compound; system; functional; binding energy (positive if they attract) (Al_Ge(-1) + Al_Ge(-1) + 2 h⁺ → Al_Ge–Al_Ge(0)) [eV]
diamond-cubic Ge; complex of substitutional Al and substitutional Al; HSE06; -0.49